Computed values

BaZr4O9 in #59 by CHGNet 0.3.0 (machine-learned potential) -> volume 16 Å³/atom
AlOBr in Pmmn by r²SCAN+D3(BJ) -> mean electron effective mass 0.33 m_e
RuCo in #51 by r²SCAN -> density 11.01 g/cm³, mean distance to the nearest neighbour 2.536 Å, lattice constant a 4.147 Å, lattice constant b 2.631 Å, lattice constant c 4.425 Å, mean distance from the Co site to its 12 nearest neighbours 2.572 Å
Pb3Cl2Br4 in #164 by r²SCAN+rVV10 -> mean electron effective mass 0.59 m_e
MoWCo3 in #9 by r²SCAN -> formation energy 0.2 eV/atom
Fr2NiF6 in #225, -0.75% (001) biaxial strain by BEEF-vdW (remark: doubtful) -> mean electron effective mass 4.71 m_e
TiMnO4 in #14 by WC (remark: doubtful: it includes the strain energy of another functional's geometry) -> formation energy -2.6 eV/atom
Cd8S3O2SeTe2 in #25 by TM -> reflectance at 589 nm 21.91 %, refractive index at 589 nm 2.713, extinction coefficient at 589 nm 0.333, refractive index at 193 nm 1.769, extinction coefficient at 193 nm 1.805
HfTi3N2 in #74 by r²SCAN -> formation energy -1.4 eV/atom
Fe6GaGe in P4/mmm, +3% biaxial strain in the (001) plane by PBEsol -> volume 12 Å³/atom
Hf6MoCo5 in Immm by PBEsol -> net magnetic moment 0.1 μB/atom
Pb3Te2Br2 in C2/m by PBEsol -> bulk modulus 14 GPa
Co2Cu3 in #166 by r²SCAN -> transverse speed of sound in a polycrystal 2.792 km/s, elastic Debye temperature 417.0 K
ZnTiF6 in Fm-3m, at 4 GPa by GW (G0W0@r²SCAN) -> calculated band gap 8.7 eV
C14 TaCo2 in #194, +4.5% uniaxial deformation along [11-20] by MN15-L -> calculated band gap 0.0 eV
FeNi5 in #189 by PBEsol -> net magnetic moment 0.9 μB/atom
BeHgSnSe4 in #82 by PET-OMAD-S (machine-learned potential) -> formation energy -0.4 eV/atom
Pd2NiSn4 in R-3m by rMS-RPBEl (remark: doubtful: it includes the strain energy of another functional's geometry) -> formation energy -0.4 eV/atom
Hf2Ni2AlAs in #122, uniaxial strain ∥ [001]: +2%, transverse dimensions constant by DD-r²SCANH -> calculated smallest direct gap 0.825 eV
Hg2SO4 in P2/c, +2.4% biaxial strain in the (001) plane, other dimensions held by HSE06@PBE -> calculated smallest direct gap 3.819 eV
Ir7Sn in #225, in the Pt7Sn lattice by HSE06 -> density of states within about 0.2 eV of the Fermi level 0.546 states/eV per atom
Pb2HgSnTe4 in #160 by PET-OMAD-S (machine-learned potential) -> bulk modulus 42 GPa
Ru7Ir3 in #187 by PET-OMat-S (machine-learned potential) -> shear modulus (Hill average) 170.3 GPa, Young's modulus (Hill average) 432.6 GPa, elastic constant C11 557.1 GPa, elastic constant C12 191.0 GPa, elastic constant C13 176.3 GPa, elastic constant C33 621.0 GPa
MgTaRu2 in #123 by PBEsol -> bulk modulus 185 GPa
MnIn2Al6 in #190 by SevenNet-l3i5 (machine-learned potential) (remark: without LO-TO splitting) -> highest zone-center phonon frequency 306 cm-1
Li3PdGa3Sn2 in P-62m by AM05 (remark: doubtful) -> density of states within about 0.2 eV of the Fermi level 0.329 states/eV per atom
Y4CSn2 in #139 by r²SCAN -> lattice constant a 4.791 Å, lattice constant c 15.93 Å, density 5.494 g/cm³, mean distance to the nearest neighbour 2.663 Å
BiSF in P63mc by rev-vdW-DF2 -> shear modulus (Hill average) 16.80 GPa, Young's modulus (Hill average) 45.60 GPa, energy relative to the Pnma structure 50.11 meV/atom, Poisson's ratio (Hill average) 0.357, longitudinal speed of sound in a polycrystal 3.377 km/s
rock-salt NbC in Fm-3m by PBEsol -> density 7.926 g/cm³, mean distance to the nearest neighbour 2.223 Å, lattice constant a 4.447 Å, mean distance from the Nb site to its 6 nearest neighbours 2.223 Å; vs observed: density 7.6 g/cm³ (given as specific gravity), a = 4.47 Å (fcc, 298 K)
Sc2S2Te in #71 by WC -> volume 24 Å³/atom
LaMnSiN in #129, spin-paired calculation by PBEsol -> density of states within about 0.4 eV of the Fermi level 0.723 states/eV per atom, energy relative to the ferromagnetic start 138.9 meV per Mn atom
WNbSeTe3 in #156, +0.75% [1-100]/[11-20] shear strain by rev-vdW-DF2 -> calculated band gap 0.0 eV